Simulation summary

According to r2SCAN meta-GGA, proustite (silver thioarsenite) has a mass per unit volume of 5.41 g/cm³, a decomposition energy ΔE_d (compound minus competing phases) of -6 meV/atom and an atomization energy per atom of 3.07 eV per atom. Measurements on it find a density of 5.57 g/cm³ (proustite, pure). At the r2SCAN meta-GGA level, Sn3As2 (No. 164) shows a mass per unit volume of 5.41 g/cm³, a decomposition energy ΔE_d (compound minus competing phases) of 80 meV/atom, an atomization energy per atom of 3.09 eV per atom and a DOS(E_F) of 0.106 per eV per atom. According to r2SCAN meta-GGA, Sr2MnReO6 (No. 139) has a mass per unit volume of 6.85 g/cm³, a decomposition energy ΔE_d (compound minus competing phases) of 4 meV/atom, an atomization energy per atom of 5.64 eV per atom and a DOS(E_F) of 0.20 per eV per atom. According to r2SCAN+rVV10, AgOsBr6 (No. 148) has a mass per unit volume of 6.05 g/cm³, a decomposition energy ΔE_d (compound minus competing phases) of -1 meV/atom and an atomization energy per atom of 2.85 eV per atom. At the r2SCAN meta-GGA level, KPd3Pb5 (No. 191) shows a mass per unit volume of 9.67 g/cm³ and a DOS(E_F) of 0.61 per eV per atom. According to DFT (PBE), KTaN2 (No. 166) has a mass per unit volume of 7.40 g/cm³, a decomposition energy ΔE_d (compound minus competing phases) of 134 meV/atom and an atomization energy per atom of 5.68 eV per atom. According to r2SCAN meta-GGA, α-thorium dicarbide (No. 15) has a mass per unit volume of 9.05 g/cm³, a decomposition energy ΔE_d (compound minus competing phases) of -77 meV/atom, an atomization energy per atom of 7.45 eV per atom and a DOS(E_F) of 0.34 per eV per atom. Experimentally, ThC2 (C2/c) has a density of 8.96 g/cm³ (monoclinic) and a cohesive energy of 7.35 eV per atom (monoclinic, atomization energy from thermochemical data at 298 K). At the r2SCAN+U level, K13Fe4O17 (P-1) shows a mass per unit volume of 2.69 g/cm³ and a decomposition energy ΔE_d (compound minus competing phases) of 75 meV/atom. At the r2SCAN meta-GGA level, ZrCoGa (No. 189) shows a mass per unit volume of 7.86 g/cm³, a decomposition energy ΔE_d (compound minus competing phases) of 5 meV/atom and an atomization energy per atom of 4.94 eV per atom. According to r2SCAN meta-GGA, La2Hf4O11 (No. 5) has a mass per unit volume of 8.88 g/cm³ and an atomization energy per atom of 7.51 eV per atom. According to r2SCAN meta-GGA, sodium yttrium carbonate (NaY(CO3)2) (No. 16) has a mass per unit volume of 2.34 g/cm³ and an atomization energy per atom of 5.97 eV per atom. According to r2SCAN+U, CaFeMo2O8 (No. 3) has a mass per unit volume of 4.78 g/cm³.